DFT results

## H2Ba2SOI2 (Cm)
rev-vdW-DF2 results
remark: doubtful
hole mass (harmonic mean over directions): 3.127 m_e